Simulation summary

Task: estimate the HSE06 result for a C atom (bonded to 3 C at 1.52 to 1.53 Å; 0.5 Å from the defect's centre; 3.3 Å into the 4H-SiC from the interface at the C face (000-1) of 4H-SiC) at a Si vacancy (charge +2; 3.8 Å into the 4H-SiC from the interface at the C face (000-1) of 4H-SiC) in a stack of SiO2 on the polar planes of SiC (4H polytype) (remark: one small model of the interface; atoms move off their sites).
Answer: intrinsic-atomic-orbital (IAO) charge of C (ground state) 0.17 e